Simulation summary

When a Ni adatom on Ir(100) is calculated with transition-state theory on RPBE with r2SCAN+rVV10's prefactor (remark: the same calculation in r2SCAN+rVV10 missed its lab check on barriers; functionals disagree on its spin), the rate per path of hopping in the easiest direction (25 °C) is 0.24 s⁻¹, the rate per path of hopping in the easiest direction (100 °C) is 110 s⁻¹, the rate per path of hopping in the easiest direction (250 °C) is 110000 s⁻¹ and the rate per path of hopping in the easiest direction (400 °C) is 5.4e+06 s⁻¹.